Within DFT (PBEsol), the band of the twist of SiH2 bonded to Cl and O (one mode per cell) at the reacting site after the step O-SiMe3* + SiH2Cl2 → O-SiH2Cl* + SiMe3Cl (earlier: SiMe3(NMe2) binds at O-H and loses NMe2 as HNMe2) on α-cristobalite SiO2(101) slab bearing 4.9 single silanols (≡Si-OH) per square nanometer of surface (1.6 nm² per periodic cell) (remark: such values missed their lab check in r2SCAN+rVV10; the product may have lower forms) is found to have a harmonic wavenumber of 706 cm-1.